{"formula": "wurtzite InN", "case": "boron-for-indium substitution (BIn), charge +1, 1 unpaired electron, B relaxed off the site, no free-carrier scattering, averaged over directions", "xc": "HSE06 (partly with r2SCAN force constants) + T-matrix and Boltzmann transport", "remark": "the same calculation in r2SCAN missed its lab check on dopants that give free carriers; the defect's scattering is probably a little low; leaves out scattering by the defect's spin or reorientation; from a small supercell, whose images affect the defect strongly", "lattice heat conductivity for 1 × 10¹⁷ defects per cubic centimetre at room temperature [W/(m·K)]": 132, "lattice thermal conductivity at room temperature for a defect concentration of 1 × 10¹⁸ cm⁻³ [W/(m·K)]": 128, "lattice thermal conductivity κl (300 K, 1e19 defects/cm³) [W/(m·K)]": 102, "phononic thermal conductivity at room temperature with 1 × 10²⁰ defects per cubic centimeter [W/(m·K)]": 50.1, "κL at room temperature with 1 × 10²¹ defects/cm³ [W/(m·K)]": 16.6}
{"formula": "α-Al2O3", "case": "calcium–germanium defect pair (CaAl–GeAl), charge -1, spin 1/2, about C3 symmetry, nucleus: Al with 6 O at 1.85 to 2.00 Å, 3.54 Å from the atom with the most spin, mean of 3 alike", "xc": "PBEsol on HSE06 geometries", "remark": "this charge is never the stable one; the isotropic part lacks core polarization", "isotropic hyperfine parameter a for ²⁷Al [MHz]": 5.88, "²⁷Al anisotropic hyperfine constant b (A∥ = a + 2b) [MHz]": 0.71}